Simulation summary

crystal; case; theory; remark; result
hexagonal 2H-MoSe2 (P63/mmc) with Mo sites 4.17% occupied by Ru (6.7×10²⁰ dopants/cm³); bulk layered crystal, periodic array of neutral dopants, at the undoped r2SCAN+rVV10 lattice, site symmetry mm2, no spin-orbit coupling; r²SCAN on r²SCAN+rVV10 geometries; "not checked against measurements; another form is close in energy, and other methods may prefer it"; "energy of the conduction-band valley on the K→H line at 0.25 of its length relative to the CB minimum, undoped host 0.179 eV; change on doping in the energy of the conduction valley at 0.25 of the way from K to H relative to the band edge -0.016 eV; depth of the valence valley at K below the valence band edge in the undoped host 0.322 eV; doping-induced change in the energy separation between the valence band maximum and the valence valley at K -0.029 eV"
2H polytype of WS2 (P63/mmc) with selenium replacing 6.25% of the sulfur (2.3×10²¹ dopant atoms per cm³); bulk layered crystal, periodic array of neutral dopants, at the undoped r2SCAN+rVV10 lattice, no spin-orbit coupling; HSE06 on r²SCAN+rVV10 geometries; not checked against measurements; "energy of the conduction-band valley on the K→H line at 0.25 of its length relative to the CB minimum, undoped host 0.125 eV; change on doping in the energy of the conduction valley at 0.25 of the way from K to H relative to the band edge 0.073 eV"
hexagonal 2H-MoSe2 (P63/mmc) with Mo sites 4.17% occupied by Os (6.7×10²⁰ dopants/cm³); bulk layered crystal, periodic array of neutral dopants, at the undoped r2SCAN+rVV10 lattice, site symmetry mm2, no spin-orbit coupling; r²SCAN on r²SCAN+rVV10 geometries; "not checked against measurements; another form is close in energy, and other methods may prefer it"; "energy of the conduction-band valley on the K→H line at 0.25 of its length relative to the CB minimum, undoped host 0.179 eV; change on doping in the energy of the conduction valley at 0.25 of the way from K to H relative to the band edge 0.036 eV; depth of the valence valley at K below the valence band edge in the undoped host 0.323 eV; doping-induced change in the energy separation between the valence band maximum and the valence valley at K -0.026 eV"
hexagonal 2H-WS2 (P63/mmc) with W sites 4.17% occupied by Mo (7.7×10²⁰ dopants/cm³); bulk layered crystal, periodic array of neutral dopants, at the undoped r2SCAN+rVV10 lattice, no spin-orbit coupling; r²SCAN on r²SCAN+rVV10 geometries; not checked against measurements; "energy of the conduction-band valley on the K→H line at 0.25 of its length relative to the CB minimum, undoped host 0.168 eV; change on doping in the energy of the conduction valley at 0.25 of the way from K to H relative to the band edge 0.006 eV"
2H-WSe2 (P63/mmc) with Fe on 4.17% of the W sites (6.7×10²⁰ cm⁻³); bulk layered crystal, periodic array of neutral dopants, at the undoped r2SCAN+rVV10 lattice, site symmetry -6m2, no spin-orbit coupling; LAK on r²SCAN+rVV10 geometries; "not checked against measurements; another form is close in energy, and other methods may prefer it"; "energy of the conduction-band valley on the K→H line at 0.25 of its length relative to the CB minimum, undoped host 0.263 eV; depth of the valence valley at K below the valence band edge in the undoped host 0.222 eV"
2H-WS2 (P63/mmc) with Se on 2.08% of the S sites (7.7×10²⁰ cm⁻³); bulk layered crystal, periodic array of neutral dopants, at the undoped r2SCAN+rVV10 lattice, no spin-orbit coupling; LAK on r²SCAN+rVV10 geometries; not checked against measurements; "energy of the conduction-band valley on the K→H line at 0.25 of its length relative to the CB minimum, undoped host 0.163 eV; change on doping in the energy of the conduction valley at 0.25 of the way from K to H relative to the band edge 0.021 eV"